amorphous Ga-Zn-O with Ga:Zn = 2:1, Ga atom (bonded to 4 O at 1.82 to 1.90 Å), pristine structure from quench run 6 by LAK on r2SCAN geometries (remark: such values missed their lab check; a learned potential made the glass) → quadrupole coupling C_Q of ⁷¹Ga -15.9 MHz
surface reaction H2O2_ads → OOH_ads + H_ads on Mo(110) with 10.7 × 10¹⁴ cm⁻² of preadsorbed O, simulation cell of 1.12 nm² in the surface plane by optB88-vdW//rev-vdW-DF2 (remark: the same calculation in rev-vdW-DF2 missed its lab check on clean surfaces' barriers; the layer has a lower arrangement that the search missed; only an estimate, as no saddle converged; the clean surface's value is doubtful) → energy of the transition state less that on the clean surface, both relative to the gas 0.84 eV
3C-SiC (F-43m), Sn on C's site, charge +3, 3 unpaired electrons, no free-carrier scattering, 1e20 defects/cm³ by HSE06 (partly with r2SCAN force constants) + T-matrix and Boltzmann transport (remark: the same calculation in r2SCAN missed its lab check on dopants that give free carriers; the defect's scattering is probably a little low; leaves out scattering by the defect's spin or reorientation; from a small supercell, whose images affect the defect strongly) → mean phonon-defect scattering rate from the force-constant change alone (2 THz) 0.33 ns⁻¹, mean phonon-defect scattering rate from the force-constant change alone (3 THz) 1.7 ns⁻¹, mean phonon-defect scattering rate from the force-constant change alone (4 THz) 6.7 ns⁻¹, mean phonon-defect scattering rate from the force-constant change alone (6 THz) 260 ns⁻¹, mean phonon-defect scattering rate from the force-constant change alone (8 THz) 180 ns⁻¹, mean phonon-defect scattering rate from the force-constant change alone (12 THz) 130 ns⁻¹
quartz-type germanium oxide, complex formed by the hydrogen interstitial and substitutional fluorine on the oxygen site, charge 0, C1 symmetry, local vibrational mode: the 2nd highest of 3, mainly a stretch of Ge-F, in a phonon gap by r²SCAN (remark: its lab check passed, but had no case like this) → harmonic wavenumber 677 cm-1, harmonic wavenumber (D in place of the defect's H) 674 cm-1
monoclinic HfO2 (P21/c), Ca on Hf's site next to Si on Hf's site, charge -2, atom: O with 1 Si at 1.62 Å, 1 Hf at 2.01 Å and 1 Ca at 2.30 Å, 1.6 Å from the defect by r2SCAN ΔSCF (remark: such values missed their lab check) → core-level O 1s binding-energy shift (relative to the same site in the perfect crystal) 0.20 eV, core-level O 1s binding-energy shift (relative to the mean over O's sites in the perfect crystal) -0.04 eV, initial-state part of the O 1s shift (relative to the same site in the perfect crystal) -0.36 eV, final-state (screening) part of the O 1s shift (relative to the same site in the perfect crystal) 0.56 eV
quartz (silicon dioxide) (P3221, No. 154), complex formed by substitutional gallium on the silicon site and substitutional arsenic on the silicon site, charge +1, spin 1/2, about C1 symmetry, nucleus: O with 1 Si at 1.70 Å and 1 Ga at 1.94 Å, with the most spin by PBEsol on HSE06 geometries (remark: HSE06, which gave the structure, may spread the hole too far) → isotropic ¹⁷O hyperfine coupling a -18.5 MHz, axial ¹⁷O hyperfine coupling b (A∥ = a + 2b) -78.3 MHz, quadrupole coupling eQVzz/h of ¹⁷O -6.26 MHz, net spin on the atom (in its Voronoi cell) 0.530 electrons
F_O defect in a-Ga-Zn-O (Ga/Zn = 1/2), first shell of the O site before the defect is introduced: Ga at 1.87 Å, Zn at 1.99, 2.20 and 2.21 Å by r²SCAN (remark: a learned potential made the glass; not checked against measurements; one site in one model) → Fermi level, counted upwards from the conduction band minimum, at which the ion takes two electrons and parts into a neutral O vacancy and a distant ion (charge +1) 0.26 eV
isolated Co adatom on one Pd layer pseudomorphic with Cu(100) by transition-state theory on PBEsol (remark: not checked against measurements; the adatom is partly embedded, or the surface buckles under it; probably depends on the cell's size; the added element's arrangement is assumed; the prefactor is assumed, and may be tenfold off) → rate per path of hopping in the easiest direction (25 °C) 180 s⁻¹, rate per path of hopping in the easiest direction (100 °C) 30000 s⁻¹, rate per path of hopping in the easiest direction (250 °C) 1.1e+07 s⁻¹, rate per path of hopping in the easiest direction (400 °C) 3e+08 s⁻¹
α-Al2O3 (R-3c), Si on Al's site next to Si on Al's site, charge +1, spin 1/2, about C1 symmetry, nucleus: Si with 3 O at 1.70 to 1.73 Å, part of the defect and with the most spin by DD-PBE0 on HSE06 geometries (remark: this charge is never the stable one; the isotropic part lacks core polarization) → isotropic ²⁹Si hyperfine coupling a -2417 MHz, axial ²⁹Si hyperfine coupling b (A∥ = a + 2b) -51.0 MHz
rhombohedral perovskite lanthanum aluminum oxide, complex formed by substitutional silicon on the aluminum site and substitutional nitrogen on the oxygen site, charge-state-specific ground-state geometry by r²SCAN (remark: rough, as the host's stress is far from linear; not checked against measurements) → relaxation volume (charge +4, Fermi level at the valence band top) 15.2 Å³, relaxation volume (charge +4, Fermi level at the conduction band bottom) 11.4 Å³, slope of the formation energy with tensile biaxial strain in the (001) plane (charge +4, Fermi level at the valence band top) -276 meV/%, slope of the formation energy with tensile strain under uniaxial stress along [100] (charge +4, Fermi level at the valence band top, minimum over orientations) -178 meV/%, slope of the formation energy with tensile strain under uniaxial stress along [100] (charge +4, Fermi level at the valence band top, maximum over orientations) 24 meV/%
CH3CH2CH2C* dissociating to CH3CH2CHC* + H* on Al/Cu-terminated θ-CuAl2(101) by harmonic transition-state theory on rev-vdW-DF2 (remark: this method missed its lab check on barriers) → log10 of the forward rate constant in s⁻¹ (200 °C) 4.2, log10 of the forward rate constant in s⁻¹ (300 °C) 5.7, log10 of the forward rate constant in s⁻¹ (400 °C) 6.8, log10 of the backward rate constant in s⁻¹ (300 °C, per site at unit coverages) 4.5
extra Ta atom in organosilicate glass (SiCOH) whose bridges are one-quarter CH2, charge state q = +1, electron chemical potential at midgap, average over the cells' most stable sites by r2SCAN+rVV10 on r2SCAN geometries (remark: not checked against measurements; the glass is a bond-switching model) → solution energy (against bulk Ta) 3.80 eV, solution energy (against a free Ta atom) -4.50 eV
amorphous mixed oxide of indium, gallium and zinc in the atomic proportions 2:1:3, Zn atom (bonded to 4 O; 3.14 Å from the defect) at an O vacancy holding one H (charge +1; as H on metal; the missing O was bonded to 1 Ga and 3 Zn; nearest metals Zn at 1.8 Å, Zn at 2.0 Å, Zn at 2.3 Å, Ga at 2.9 Å and Zn at 3.4 Å) by HSE06 on r2SCAN geometries (remark: such values missed their lab check; a learned potential made the glass) → quadrupole coupling C_Q of ⁶⁷Zn 16.6 MHz
shorted metal-ferroelectric-metal structure of Pca2_1 ZrO2(001) with W(110) as top and bottom electrodes, 8 cation planes thick, bcc W strained to fit the film, abrupt single-domain model, polarization counted from cubic fluorite, with 1/2 H added for each outermost cation at its top interface, polarized away from the top interface by RPBE on r2SCAN+rVV10 geometries (remark: the same calculation in HSE06 missed its lab check) → electron barrier (interface that the polarization points away from) 1.35 eV, electron barrier (interface that the polarization points toward) 1.70 eV, hole barrier (interface that the polarization points away from) 2.60 eV, hole barrier (interface that the polarization points toward) 2.25 eV
a-Al3O3N, reaction Al-N + NH3 → Al-NH2 + H-N of one molecule with one Al-N bond, at a representative 1.92 Å Al–N bond, with the attacked Al coordinated by 2 O and 2 N, and the leaving N by 4 Al at 100°, 101° and 113° to that bond by transition-state theory on r2SCAN+rVV10 (remark: not checked against measurements; a learned potential made the glass; other bonds change too; the search is unsure in glasses with a metal; includes the molecule's move from another atom, where it may react more easily; rough, as the saddle's unstable mode wasn't resolved; no tunnelling or back reaction) → log10 of the rate constant in s⁻¹ (once the molecule is beside the bond, 400 °C) -0.3, log10 of the rate constant in s⁻¹ (once the molecule is beside the bond, 900 °C) 5.6
gas-phase dissociation WCp2H2 → WCpH2 + Cp by CCSD(T)//ωB97X-D3(BJ) (remark: not checked against measurements; some of this molecule's thresholds have a large triples correction; a ground state's spin is unsure) → bond dissociation energy at 0 K 5.69 eV
H2O2 on clean Al(111), coverage 0.91 per nm², reacted: split into OH2 (on Al) and O (on Al), 1 O-O and 1 O-H bonds opened and 1 O-H bond formed by vdW-DF2 (remark: the same calculation in r2SCAN+rVV10 missed its lab check) → reactive adsorption energy from the gas (negative if exothermic) -6.11 eV
w-aluminum nitride, complex formed by substitutional oxygen on the nitrogen site and substitutional germanium on the aluminum site, charge -1, spin 1/2, about C1 symmetry, nucleus: Al with 1 O at 1.84 Å and 3 N at 1.90 to 1.96 Å, 2.77 Å from the atom with the most spin by HSE06 (remark: this charge is never the stable one; the isotropic part lacks core polarization) → principal ²⁷Al hyperfine value (smallest in size) 54.8 MHz, principal ²⁷Al hyperfine value (middle in size) 55.3 MHz, principal ²⁷Al hyperfine value (largest in size) 86.6 MHz
vanadium disilicide (P6222, No. 180), C40-type structure, tensile axis [0001], uniaxial stress state by RPBE → true tensile stress (at 15% tensile strain) 31.8 GPa, true tensile stress (at 17.5% tensile strain) 33.1 GPa, true tensile stress (at 20% tensile strain) 33.5 GPa, true tensile stress (at 22.5% tensile strain) 33.3 GPa, true tensile stress (at 25% tensile strain) 32.5 GPa
beta-silicon nitride, complex formed by substitutional phosphorus on the silicon site and substitutional germanium on the silicon site, net magnetization 1 μB (q = 0), 0 μB (q = -1), metastable geometry for q = 0 by DD-r2SCAN (remark: one charge is never the lowest (negative U); it has rearranged away from the named sites; such values missed their lab check) → vertical emission energy if radiative (electron capture at charge 0) 0.23 eV, vertical photoionization energy (electron release from charge -1) 5.47 eV, vertical emission energy if radiative (hole capture at charge -1) 1.48 eV, vertical photoionization energy (hole release from charge 0) 6.72 eV
Si dangling bond backed by N_2O, with added Br, in the interface region of Si4O5N2 on a Si(001) substrate, 4.1 Å into the a-Si4O5N2 from interface 1 by HISS (remark: one site in one model; the site was built around H, so may be tight; a lower structure may be missing; not checked against measurements) → passivation reaction energy (negative if exothermic) exchanging atoms with Br2 molecules (Fermi level at mid-gap of Si) -0.33 eV, passivation reaction energy (negative if exothermic) from HBr, releasing 1/2 H2 (Fermi level at mid-gap of Si) 0.24 eV
bare Co(0001), W atom (bonded to 6 F, and to Co of the surface) of intact adsorbed WF6, coverage 1.19 per nm² by r2SCAN+rVV10 (remark: partly dissociated, with a bond stretched by over 18%) → shortest bond length W-F 1.87 Å, longest bond length W-F 2.22 Å, bond length W-Co (to the surface) 2.34 Å, height above the adsorbate-free surface's top heavy atom 2.1 Å
substitutional Rh at the Ti site 1.3 Å below the Al-terminated Al3Ti(110) surface by BEEF-vdW on rescaled rev-vdW-DF2 geometries (remark: the same calculation in rev-vdW-DF2 missed its lab check on pure metals) → substitution energy (Rh taken from solid Rh, Ti returned to solid Ti) -0.46 eV, segregation energy (from the like site 4.0 Å deep, negative if this site is favored) 0.10 eV
a single Zr adatom on Ag(100) by transition-state theory on r2SCAN+rVV10 (remark: this method missed its lab check on barriers; the prefactor is assumed, and may be tenfold off) → rate per path of exchange with a surface atom (25 °C) 130000 s⁻¹, rate per path of exchange with a surface atom (100 °C) 4e+06 s⁻¹, rate per path of exchange with a surface atom (250 °C) 2e+08 s⁻¹, rate per path of exchange with a surface atom (400 °C) 1.7e+09 s⁻¹
a-GeS2, reaction S-S + CH3OH → S-OCH3 + H-S of one molecule with one S-S bond, at one 2.06 Å bond picked for a low product, with the attacked S bonded to 1 S and 1 Ge, and the leaving S to 1 S and 1 Ge at an angle of 95° to the bond, in the product by r2SCAN+rVV10 (remark: a learned potential made the glass) → Bader charge of the attacked S 0.23 e, Bader charge of the leaving S -0.31 e, Bader charge of the molecule's O -1.09 e, Bader charge of the transferred H 0.01 e
lone Zn atom on free-standing trigonal-prismatic (1H) monolayer MoS2 with two O replacing the stacked S pair of one column, at the relaxed adatom position by r2SCAN+rVV10 (remark: this method missed its lab check) → distance from the sheet's mid-plane 3.51 Å
hydroxylated β-Ga2O3(010), with 5.8 terminal OH and 5.8 bridging OH per nm², surface O atom (bonded to H and Ga, and to Hf of the adsorbate; 0.1 Å below the adsorbate-free surface's top heavy atom; one of 2 alike) beside reacted Hf(NMe2)4 (turned into C8H26HfN4 (with H2 from the slab, on O)), coverage 0.73 per nm² by HSE06 ΔSCF on r2SCAN+rVV10 geometries (remark: its lab check passed, but had no case like this; other products may be lower) → core-level O 1s binding energy (from the vacuum level of the adsorbate-free surface, calibrated to one measured line) 537.03 eV, core-level O 1s binding-energy shift (relative to the substrate's own line) 1.28 eV
gaseous GeMe3(NC4H8), name: trimethyl(pyrrolidino)germane by G0W0@ωB97X-D3(BJ)//ωB97X-D3(BJ) → binding energy of occupied level 13 (counted from the highest, with levels of like energy grouped) 18.9 eV, binding energy of occupied level 14 (counted from the highest, with levels of like energy grouped) 19.1 eV
H at the Σ5 (001) twist grain boundary in fcc Ir, interstitial, 2.71 solute atoms per nm² by LAK + Landauer transport (remark: the same calculation in r2SCAN missed its lab check on pure metals' clean boundaries; may not be converged) → specific resistance added to the clean boundary's 0.027 fΩ m², specific resistance 0.651 fΩ m², mean electron reflection probability 56.5 %, Landauer conductance per area 0.8675 ×10¹⁵ S/m²
clean Ge(111)-2x2, adatom model, reaction Ga(C2H5)3(g) → Ga(C2H5)2* + C2H5* (dissociative adsorption; Ga(C2H5)2 goes to the Ge rest atom and C2H5 to the Ge adatom) at an adatom and the nearest rest atom (bare Ge and bare Ge), 1.66 nm² slab cell by RPBE//r2SCAN+rVV10 (remark: not checked against measurements) → adsorption energy before reaction (negative if bound) 0.21 eV, reaction energy (from the separated reactants to the product) -0.50 eV
niobium trialuminide (I4/mmm, No. 139), D0₂₂ lattice compressed along [100] under uniaxial stress, transverse and shear stresses relaxed by r²SCAN → transverse strain (perpendicular to the load and to [010], at 0.8% compressive strain) 0.1 %, transverse strain (perpendicular to the load and to [010], at 2% compressive strain) 0.3 %, transverse strain (perpendicular to the load and to [010], at 4% compressive strain) 0.6 %, transverse strain (perpendicular to the load and to [010], at 6% compressive strain) 0.9 %, transverse strain (perpendicular to the load and to [010], at 8% compressive strain) 1.4 %, transverse strain (perpendicular to the load and to [010], at 10% compressive strain) 2.0 %
gaseous ZrS2, name: zirconium disulfide by binary-encounter-Bethe (BEB) theory on G0W0 levels//ωB97X-D3(BJ) (remark: not checked against measurements) → peak total electron-impact ionization cross section 15.3 Å², electron energy at the peak of the ionization cross section 54 eV